First-principles data

r²SCAN+rVV10 run on CdAlSbTe [R3m] finished: nearest-neighbour bond length d(Al–Te) = 2.65 Å, nearest-neighbour bond length d(Al–Sb) = 2.69 Å, nearest-neighbour bond length d(Cd–Sb) = 2.77 Å
r²SCAN+U run on BaMn3(P2O7)2 [P21/c] finished: nearest-neighbour bond length d(P–O) = 1.51 Å, nearest-neighbour bond length d(Mn–O) = 2.16 Å, nearest-neighbour bond length d(Ba–O) = 2.72 Å
r2SCAN run on Cu₂Cr₃TiS₈ [R-3m] finished: nearest-neighbour bond length d(Cu–S) = 2.25 Å, nearest-neighbour bond length d(Cr–S) = 2.40 Å, nearest-neighbour bond length d(Ti–S) = 2.43 Å
r2SCAN run on La₃AlTiS₇ [P6₃] finished: nearest-neighbour bond length d(Al–S) = 2.24 Å, nearest-neighbour bond length d(Ti–S) = 2.54 Å, nearest-neighbour bond length d(La–S) = 2.90 Å
r2SCAN run on ZnGeAs₂ [P-4m2] finished: nearest-neighbour bond length d(Zn–As) = 2.42 Å, nearest-neighbour bond length d(Ge–As) = 2.47 Å
r²SCAN+U run on ZnFeF₅·2H₂O [Imma] finished: nearest-neighbour bond length d(O–H) = 0.97 Å, nearest-neighbour bond length d(H–F) = 1.84 Å, nearest-neighbour bond length d(Fe–F) = 1.93 Å, nearest-neighbour bond length d(Zn–O) = 2.02 Å
r²SCAN+rVV10 run on demicheleite-(Cl) (BiSCl) [Pnma] finished: nearest-neighbour bond length d(Bi–S) = 2.62 Å, nearest-neighbour bond length d(Bi–Cl) = 2.91 Å
r2SCAN run on Nd2Ti2O5S2 [I4/mmm] finished: nearest-neighbour bond length d(Ti–O) = 1.79 Å, nearest-neighbour bond length d(Nd–O) = 2.51 Å, nearest-neighbour bond length d(Nd–S) = 2.86 Å